cubic trisilicon tetranitride; PET-OMAD-S (machine-learned potential); energy per atom referenced to the P63/m structure 73.49 meV per atom